Sc₂MgNi₃ intermetallic (P4/mmm); DFT (r2SCAN); 400–700 nm absorption cross section per volume of a sphere in water in the small-particle limit: 21 μm²/μm³; 700–1350 nm absorption cross section per volume of a sphere in water in the small-particle limit: 7.2 μm²/μm³
BaLaCuSe3 (Pnma); r²SCAN+rVV10 shifted to the HSE06 gap; refractive index for 589 nm light polarised parallel to the a-axis: 2.80; refractive index at 589 nm for light polarized along b: 2.80; c-axis refractive index at 589 nm: 2.72
barium cerium scandium sulfide (Ba₃CeScS₆) (R-3c); r²SCAN+rVV10 shifted to the HSE06 gap; direct absorption edge (α = 1 μm⁻¹): 2.75 eV; theoretical blueshift of the absorption onset from the bandgap: 0.04 eV; direct absorption edge (α = 10 μm⁻¹): 2.76 eV; 589 nm absorption coefficient due to k-conserving transitions: 0.00 per μm; maximum theoretical PV efficiency for a 0.5-micrometer-thick absorber (direct absorption only): 5.6 %
calcium neptunium nitride (Ca₂NpN₃) (C2/m); DFT (r2SCAN); shortest Np–N bond length: 2.28 Å; shortest Ca–N bond length: 2.43 Å
Sc3NiPt2In3 (P-62m); DFT (r2SCAN); electric field gradient Vzz at Sc: 2.47 ×10²¹ V/m²; quadrupole asymmetry parameter for scandium: 0.18; magnitude of the Sc quadrupole coupling constant: 13.1 MHz; highest ν_NQR(Sc): 2.81 MHz; electric field gradient Vzz at Ni: 3.36 ×10²¹ V/m²; quadrupole asymmetry parameter for nickel: 0.00
strontium copper zinc antimonide (Sr₂Cu₃ZnSb₄) (P-4m2); DFT (r2SCAN); mean Bader atomic volume of strontium: 19.8 Å³; mean Bader atomic volume of copper: 16.9 Å³; mean Bader atomic volume of zinc: 17.1 Å³; mean Bader atomic volume of antimony: 30.8 Å³
Ti6TaIr5 (Cmmm); DFT (r2SCAN); unscreened free-carrier plasma energy ħω_p: 4.11 eV; smallest eigenvalue of the unscreened plasma frequency tensor: 3.26 eV; lowest-energy plasmon: 11.86 eV; −ε1/ε2 at 633 nm: 0.18; opaque-surface solar absorptance α_sol: 38 %; visible light transmittance of a 10 nm film: 16 %
BiTa3(PO4)6 (R3); DFT (r2SCAN); average partial charge on bismuth by Bader partitioning: 2.24 e; average partial charge on tantalum by Bader partitioning: 3.17 e; average partial charge on phosphorus by Bader partitioning: 3.91 e; average partial charge on oxygen by Bader partitioning: -1.47 e
NbNiZn (Pmma); DFT (r2SCAN); 400–700 nm absorption cross section per volume of a sphere in water in the small-particle limit: 9.7 μm²/μm³; 700–1350 nm absorption cross section per volume of a sphere in water in the small-particle limit: 3.4 μm²/μm³
Cr5Fe (Cmmm); DFT (r2SCAN); unscreened free-carrier plasma energy ħω_p: 2.36 eV; smallest eigenvalue of the unscreened plasma frequency tensor: 2.18 eV; lowest-energy plasmon: 15.96 eV; opaque-surface solar absorptance α_sol: 45 %; visible light transmittance of a 10 nm film: 13 %; width of the photon-energy range with hyperbolic dispersion: 0.00 eV
rubidium lithium strontium chloride (RbLiSrCl₄) (P2₁/m); r²SCAN+rVV10; VB1–VB2 splitting: 0.01 eV
MgCoGe₂O₆ (P-1); r²SCAN+U; Pugh's ductility index (B/G): 2.01; longitudinal sound velocity vL: 6.71 km s⁻¹; shear wave velocity: 3.67 km s⁻¹; Debye velocity: 4.09 km s⁻¹; θD: 548 K; minimum phonon thermal conductivity: 1.6 W/(m K)
La₆CuAl intermetallic (I4/mmm); DFT (r2SCAN); theoretical band gap: 0.00 eV
lanthanum tin telluride (La₃SnTe₂) (C2/c); r²SCAN+rVV10; shortest La–Sn bond length: 3.21 Å; shortest La–Te bond length: 3.25 Å
AuOF (R-3); DFT (r2SCAN); number of 5d electrons per gold atom in filled states: 8.7; occupied Au 5d band centre relative to the VBM: -3.20 eV; number of 2p electrons per oxygen atom in filled states: 4.8; occupied O 2p band centre relative to the VBM: -3.66 eV; number of 2p electrons per fluorine atom in filled states: 5.6; occupied F 2p band centre relative to the VBM: -2.28 eV
cesium magnesium gallium fluoride (CsMgGaF₆) (Imma); hybrid DFT (HSE06); theoretical band gap: 8.18 eV